Computed values

## the reaction CH2CNCCH* → CHCN* + CH2C* on Co/Si-terminated CoSi2(110)
rev-vdW-DF2 results
remark: the barrier may be far too high, as the path may not begin at the reactant's lowest pose
length of the breaking N-C bond in the transition state: 2.24 Å
TS imaginary mode frequency with a frozen slab (absolute value): 146 cm⁻¹
q_ads(TS), net Bader charge: -2.36 e
zero-point energy contribution to the forward activation barrier: -0.10 eV